Computed values

At the r2SCAN with spin-orbit coupling level, Pb2NbMoSe4 (space group Pmm2) shows an average band spin splitting at the Fermi energy calculated with r2SCAN of 52 meV.
According to r2SCAN with spin-orbit coupling, TaSeS (space group R3m) has an average band spin splitting at the Fermi energy calculated with r2SCAN of 205 meV.
At the r2SCAN with spin-orbit coupling level, La2NiZnI (space group P-6m2) shows an average band spin splitting at the Fermi energy calculated with r2SCAN of 20 meV.
At the r2SCAN with spin-orbit coupling level, PbInNbS2 (space group R3m) shows an average band spin splitting at the Fermi energy calculated with r2SCAN of 212 meV.
At the r2SCAN with spin-orbit coupling level, AgPb (space group P-6m2) shows an average band spin splitting at the Fermi energy calculated with r2SCAN of 143 meV.
According to r2SCAN with spin-orbit coupling, Hf2IrSi (space group Amm2) has an average band spin splitting at the Fermi energy calculated with r2SCAN of 130 meV.
At the r2SCAN with spin-orbit coupling level, HgPbBi (space group P3m1) shows an average band spin splitting at the Fermi energy calculated with r2SCAN of 167 meV.
At the r2SCAN with spin-orbit coupling level, BiPdSe (space group P213) shows an average band spin splitting at the Fermi energy calculated with r2SCAN of 51 meV.
At the r2SCAN with spin-orbit coupling level, BaPtGe (space group P213) shows an average band spin splitting at the Fermi energy calculated with r2SCAN of 90 meV.
At the r2SCAN with spin-orbit coupling level, ZrTe2 (space group P63mc) shows an average band spin splitting at the Fermi energy calculated with r2SCAN of 3 meV.
At the r2SCAN with spin-orbit coupling level, BaIrGaGe2 (space group Imm2) shows an average band spin splitting at the Fermi energy calculated with r2SCAN of 141 meV.
According to r2SCAN with spin-orbit coupling, PdAsPo (space group P213) has an average band spin splitting at the Fermi energy calculated with r2SCAN of 94 meV.
According to r2SCAN with spin-orbit coupling, MgPt2Bi3 (space group R3m) has an average band spin splitting at the Fermi energy calculated with r2SCAN of 137 meV.
According to r2SCAN with spin-orbit coupling, Li3Ir2Sn3 (space group R3m) has an average band spin splitting at the Fermi energy calculated with r2SCAN of 95 meV.